Simulation summary

Crystal & Case & Method & Remark & Result \\
\hline
SiO$_2$(101) (α-cristobalite, single SiOH: 4.9 nm⁻²) & O atom (in C3H10NOSi; bonded to H and Si; accepting an H bond from O, donating an H bond to O) of the adsorbed product of the step O-SiMe2(NMe2)* + H2O → O-SiMe(NMe2)(OH)* + CH4 (earlier: SiMe2(NMe2)2 binds at O-H and loses NMe2 as HNMe2), coverage 0.61 per nm² & r2SCAN on r2SCAN+rVV10 geometries & the product may have lower forms & initial-state Bader charge of O (no core hole) -1.46 e; Bader charge on O in the core-hole state, including the charge of the hole -0.86 e; change in adsorbate Bader electron population from the ground state to the core-hole state (overestimates electron transfer) 0.13 \\
fluorinated monoclinic HfO$_2$($\bar{1}$11) with a surface F density of 18.3 × 10¹⁴ cm⁻² & surface O atom (bonded to 3 Hf; 3.2 Å below the adsorbate-free surface's top heavy atom) beside reacted InMe3 (split into C2H6In (on F) and CH3 (on Hf)), coverage 0.76 per nm² & r2SCAN on r2SCAN+rVV10 geometries & the surface is metastable, as it has a lower form; other products may be lower & initial-state Bader charge of O (no core hole) -1.26 e; Bader charge on O in the core-hole state, including the charge of the hole -0.77 e \\
amorphous Al$_2$O$_3$ surface with OH at an areal density of 7.2 nm⁻² & surface O atom (bonded to H and 2 Al; donating an H bond to O; 2.5 Å below the adsorbate-free surface's top heavy atom) beside intact adsorbed TiI4, coverage 0.90 per nm² & r2SCAN on r2SCAN+rVV10 geometries & one small patch, and a learned potential made the glass; the surface is metastable, as it has a lower form; partly dissociated, with a bond stretched by over 18%; a bond of the surface opens & initial-state Bader charge of O (no core hole) -1.59 e; Bader charge on O in the core-hole state, including the charge of the hole -0.94 e \\